| Compound | Symmetry | Case | Theory | Mean density of states in a window of roughly ±0.2 eV centred on E_F [states/eV per atom] | Mean biaxial stress (tension positive) [GPa] |
|---|---|---|---|---|---|
| lanthanum gold silicide (LaAu6Si2) | #123 | -1.6% biaxial strain parallel to (001) | r2SCAN meta-GGA | 0.352 | -0.442 |